rhombohedral Mo3Se3I in R-3, I_Mo× center, 28-atom supercell by HSEsol -> density of states within about 0.4 eV of the Fermi level 0.234 states/eV per atom
triclinic Ta2NbMo2S10 in P1 by r2SCAN+rVV10+SOC -> density of states within about 0.4 eV of the Fermi level 0.380 states/eV per atom
orthorhombic TiRu3P2 in Pmc2_1, V_Ru× center (site 2 of 3), 24-atom supercell by LDA -> density of states within about 0.4 eV of the Fermi level 0.625 states/eV per atom
rhombohedral Pt3AuSb8 in R-3, Si_Sb center (next to 1 Au, 2 Pt and 1 Sb), 1 out of 16 by r²SCAN -> density of states within about 0.4 eV of the Fermi level 0.230 states/eV per atom
tetragonal BaSr2Fe2O6 in I4/mmm by LDA (remark: not the ground state) -> density of states within about 0.4 eV of the Fermi level 0.432 states/eV per atom, spin polarisation near the Fermi level -65.95 %, largest spin moment on one atom 3.353 μB
ScFeSi in P4/nmm by AM05 -> density of states within about 0.4 eV of the Fermi level 0.797 states/eV per atom
hP12-WB2, Bi_W center, 25% Bi-doped by GGA-PBEsol -> density of states within about 0.4 eV of the Fermi level 0.244 states/eV per atom
tetragonal WPt6Ni in P4/mmm, V_Pt× center (next to 8 Pt and 4 W), 32-atom supercell by HISS -> density of states within about 0.4 eV of the Fermi level 0.368 states/eV per atom, spin polarisation near the Fermi level -32.07 %, largest spin moment on one atom 0.992 μB
tetragonal LaIr2Ge in I4_1/amd by rVV10 -> density of states within about 0.4 eV of the Fermi level 0.425 states/eV per atom
hexagonal Nb2WCN2 in P-6m2, V_C× center, 24-atom supercell by optB88-vdW -> density of states within about 0.4 eV of the Fermi level 0.399 states/eV per atom
famatinite Cu3SbS4 in I-42m, Na substituting for Cu (site 1 of 2), 1 in 12 by LDA -> density of states within about 0.4 eV of the Fermi level 0.252 states/eV per atom
trigonal Ti2CuAl in P3m1, Si_Al center (next to 6 Al, 3 Cu and 3 Ti), 1 out of 8 by HSE (remark: doubtful: the cell isn't fully relaxed) -> density of states within about 0.4 eV of the Fermi level 0.644 states/eV per atom
Nb6Mo5Pt in C2/m by r2SCAN+SOC -> density of states within about 0.4 eV of the Fermi level 0.557 states/eV per atom
Hf2Mo2C3 in P-1, neutral C vacancy (next to 4 Hf and 2 Mo), 35-atom cell by r²SCAN -> density of states within about 0.4 eV of the Fermi level 0.391 states/eV per atom
LaYBi2 in R-3m, neutral Y-on-La antisite, 28-atom cell by r²SCAN -> density of states within about 0.4 eV of the Fermi level 0.124 states/eV per atom
trigonal Sn4S5Te3 in P3m1, V_Sn× center (site 1 of 4), 36-atom supercell by HSE06+D3(BJ) -> density of states within about 0.4 eV of the Fermi level 0.227 states/eV per atom